Calculated properties

Formula & Space group & Method & net magnetization [μ_B/atom] \\
\hline
boron subarsenide & Pmna & DFT-r2SCAN & 0.0 \\
FeCN3H6Se2 & P-1 & r2SCAN+rVV10 & 0.0 \\